Calculated properties

Task: estimate the DFT-PBEsol result for the CdHgZn$_{3}$Te$_{5}$ (11$\bar{2}$0) surface (R3m) (d$_{slab}$ = 8.8 Å).
Answer: EA 3.80 eV

Q: What does DFT-r2SCAN give for the Ba$_{3}$Pd$_{2}$Ga$_{2}$ (100) surface (Immm) (d$_{slab}$ = 4.3 Å)?
A: The vacuum work function is 2.69 eV.

Task: estimate the PET-OMat-S (machine-learned potential) result for Co$_{2}$Ga$_{3}$Sn (Fmm2).
Answer: formation enthalpy -0.18 eV atom⁻¹

Task: estimate the DFT-HSE06 result for a slab model of the (110) surface of NbPt$_{4}$Pd$_{2}$ (around 11 Å in thickness, indices relative to the ordered structure's axes).
Answer: density of states N(E) averaged over approximately E$_{F}$ ± 0.2 eV 0.436 states/eV per atom

Q: What does DFT-PBEsol give for Co$_{5}$GaBC (Imm2)?
A: The bulk modulus B is 245 GPa.

Q: What does DFT-PBEsol give for Ge-site Sb (4-fold site) in Ba$_{2}$Au$_{4}$ZnGe$_{3}$ (P$\bar{4}$m2) (dopant: Sb, 6.67%)?
A: The density of states N(E) averaged over approximately E$_{F}$ ± 0.4 eV is 0.446 states/eV per atom.

Task: estimate the SevenNet-0 (machine-learned potential) result for YNiGa (Pnma).
Answer: volume 18.1 Å³/atom

Task: estimate the DFT-r2SCAN result for Al-site Sb in cubic aluminum nitride (F$\bar{4}$3m) (1 out of 27).
Answer: substitution energy E$_{sub}$ 8.01 eV